Calculated properties

PET-OMat-S (machine-learned potential) predicts that SnSi11 (Cm) (remark: without LO-TO splitting) has a highest zone-center phonon frequency of 499 cm⁻¹. PET-OMAD-S (machine-learned potential) predicts that monoclinic InZn (C2/m) has a volume of 20 Å³ per atom.